First-principles data

polar orthorhombic HfO2 [Pca2_1, orthorhombic], F_O–V_O center, q = 0, S = 1/2, 3-fold and 4-fold coordinated O sites with mean Hf–O distances of 2.10 and 2.18 Å, approximate C1 symmetry
functional: HSE
remark: the electron may be partly the host's own
total fluorine spin population: 0.05 electrons
total hafnium spin population: 0.69 electrons
total oxygen spin population: 0.26 electrons